According to r2SCAN+U, KNiH9C2O10 [P-1] has a valence-band effective DOS at room temperature of 7.6e+19 cm⁻³, a ΔE to next VB (same spin) of 0.47 eV and a depth of the opposite-spin valence-band top below the VBM of 0.47 eV. At the r2SCAN+U level, CrP2O7 [P2_1/c] shows a valence-band effective DOS at room temperature of 4e+20 cm⁻³, a ΔE to next VB (same spin) of 0.00 eV and a depth of the opposite-spin valence-band top below the VBM of 0.44 eV. At the r2SCAN+rVV10 level, BaGa2UCl8 [Pmmm] shows a valence-band effective DOS at room temperature of 3e+19 cm⁻³, a ΔE to next VB (same spin) of 0.30 eV and a depth of the opposite-spin valence-band top below the VBM of 0.25 eV. According to r2SCAN+U, K2V3O8 fresnoite has a valence-band effective DOS at room temperature of 3.9e+20 cm⁻³, a ΔE to next VB (same spin) of 0.00 eV and a depth of the opposite-spin valence-band top below the VBM of 2.09 eV. According to DFT-r2SCAN, TlCu(SeO4)2 [R-3] has a valence-band effective DOS at room temperature of 5.1e+20 cm⁻³, a ΔE to next VB (same spin) of 0.46 eV and a depth of the opposite-spin valence-band top below the VBM of 0.06 eV. According to r2SCAN+U, Co2Fe3V(PO4)6 [P1] has a valence-band effective DOS at room temperature of 3e+20 cm⁻³, a ΔE to next VB (same spin) of 0.08 eV and a depth of the opposite-spin valence-band top below the VBM of 0.18 eV. According to r2SCAN+U, Mn3O4F2 [P2_1/c] has a valence-band effective DOS at room temperature of 1.5e+20 cm⁻³, a ΔE to next VB (same spin) of 0.00 eV and a depth of the opposite-spin valence-band top below the VBM of 0.98 eV. At the r2SCAN+U+rVV10 level, K2Ag2NiCl6 [C2/m] shows a valence-band effective DOS at room temperature of 3.7e+20 cm⁻³, a ΔE to next VB (same spin) of 0.11 eV and a depth of the opposite-spin valence-band top below the VBM of 0.00 eV. According to DFT-HSE06, La5V3O7Se6 [Pmmn] has a valence-band effective DOS at room temperature of 2.1e+20 cm⁻³. At the r2SCAN+U level, MgCrF5 [P2_12_12_1] shows a valence-band effective DOS at room temperature of 2.3e+21 cm⁻³, a ΔE to next VB (same spin) of 0.00 eV and a depth of the opposite-spin valence-band top below the VBM of 1.97 eV. At the r2SCAN+U+rVV10 level, K3Na3CrBr8 [C2/m] shows a valence-band effective DOS at room temperature of 2e+20 cm⁻³, a ΔE to next VB (same spin) of 0.99 eV and a depth of the opposite-spin valence-band top below the VBM of 1.77 eV. At the DFT-r2SCAN level, Na2Li2PaSe4 [C2/m] shows a valence-band effective DOS at room temperature of 9.8e+20 cm⁻³, a ΔE to next VB (same spin) of 1.69 eV and a depth of the opposite-spin valence-band top below the VBM of 1.65 eV. At the r2SCAN+U+rVV10 level, Rb3TiCl6 [C2/c] shows a valence-band effective DOS at room temperature of 5.6e+20 cm⁻³, a ΔE to next VB (same spin) of 0.00 eV and a depth of the opposite-spin valence-band top below the VBM of 1.67 eV. According to r2SCAN+U, Ni15Ti4O24 [P-3m1] has a valence-band effective DOS at room temperature of 1.2e+20 cm⁻³, a ΔE to next VB (same spin) of 0.00 eV and a depth of the opposite-spin valence-band top below the VBM of 0.27 eV. At the r2SCAN+U level, NaMo2O2(PO4)(P2O7) [P2_1/c] shows a valence-band effective DOS at room temperature of 1.5e+20 cm⁻³, a ΔE to next VB (same spin) of 0.00 eV and a depth of the opposite-spin valence-band top below the VBM of 0.22 eV. According to r2SCAN+U, Ra2La2NiW2O12 [R-3m] has a valence-band effective DOS at room temperature of 2.8e+20 cm⁻³, a ΔE to next VB (same spin) of 0.00 eV and a depth of the opposite-spin valence-band top below the VBM of 0.41 eV. According to DFT-r2SCAN, Cs3Re4O4(PO4)3 [P-43m] has a valence-band effective DOS at room temperature of 3.7e+20 cm⁻³, a ΔE to next VB (same spin) of 0.00 eV and a depth of the opposite-spin valence-band top below the VBM of 1.57 eV. According to DFT-r2SCAN, NaEuCu2F8 [I422] has a valence-band effective DOS at room temperature of 7.2e+20 cm⁻³, a ΔE to next VB (same spin) of 0.00 eV and a depth of the opposite-spin valence-band top below the VBM of 0.12 eV. At the r2SCAN+rVV10 level, Rb2SrUTe4 [P2/m] shows a valence-band effective DOS at room temperature of 3.4e+19 cm⁻³, a ΔE to next VB (same spin) of 0.37 eV and a depth of the opposite-spin valence-band top below the VBM of 0.56 eV. According to r2SCAN+U, Y2NiCoO6 [R-3] has a valence-band effective DOS at room temperature of 5.2e+19 cm⁻³, a ΔE to next VB (same spin) of 0.16 eV and a depth of the opposite-spin valence-band top below the VBM of 0.75 eV. At the DFT-r2SCAN level, Li2IrF6 [P42/mnm] shows a valence-band effective DOS at room temperature of 5.6e+20 cm⁻³, a ΔE to next VB (same spin) of 0.00 eV and a depth of the opposite-spin valence-band top below the VBM of 0.30 eV. At the r2SCAN+U level, Ag2MgMn2O6 [R-3] shows a valence-band effective DOS at room temperature of 2.9e+20 cm⁻³, a ΔE to next VB (same spin) of 0.19 eV and a depth of the opposite-spin valence-band top below the VBM of 0.23 eV. At the r2SCAN+rVV10 level, K3LaNp2Te6 [C2/m] shows a valence-band effective DOS at room temperature of 1.3e+19 cm⁻³, a ΔE to next VB (same spin) of 0.10 eV and a depth of the opposite-spin valence-band top below the VBM of 0.91 eV. At the r2SCAN+U level, Zn2CrV3O8 [R-3] shows a valence-band effective DOS at room temperature of 7.4e+20 cm⁻³, a ΔE to next VB (same spin) of 0.15 eV and a depth of the opposite-spin valence-band top below the VBM of 1.12 eV.